Computed values

Ta2WMoSi8 (Cmm2), -2% biaxial strain in the (100) plane
functional: PBE
maximum distance from Si to its first-shell neighbors: 2.666 angstrom
lattice strain Δd/d_0 of the (100) planes: 0.621 %

VMo3Ge4Si4 (Imm2), -1.2% biaxial strain in the (001) plane
functional: PBE
maximum distance from Si to its first-shell neighbors: 2.804 angstrom
lattice strain Δd/d_0 of the (001) planes: 0.574 %

LuScSi2O7 (C2), +1.6% biaxial strain in the (010) plane
functional: PBEsol
maximum distance from Si to its first-shell neighbors: 1.647 angstrom
lattice strain Δd/d_0 of the (010) planes: -1.675 %

WMo2Si6 (C222), +1% uniaxial strain along [100]
functional: PBEsol
maximum distance from Si to its first-shell neighbors: 2.691 angstrom
strain averaged over the two transverse directions: -0.188 %

Tl6SiGeF14 (Cmmm), at 6 GPa
functional: r2SCAN
maximum distance from Si to its first-shell neighbors: 1.688 angstrom
volume strain ε_V: -10.84 %

SrSi6N8 (Imm2), -4.5% uniaxial strain along [001]
functional: r2SCAN
maximum distance from Si to its first-shell neighbors: 1.754 angstrom
strain averaged over the two transverse directions: 0.894 %

K2BaSi4 (Ima2), -0.75% biaxial strain in the (001) plane
functional: PBE
maximum distance from Si to its first-shell neighbors: 2.468 angstrom
lattice strain Δd/d_0 of the (001) planes: 0.704 %

TiTaSiGe (Pmmm), -3% biaxial strain in the (010) plane
functional: PBE
maximum distance from Si to its first-shell neighbors: 3.034 angstrom
lattice strain Δd/d_0 of the (010) planes: 2.107 %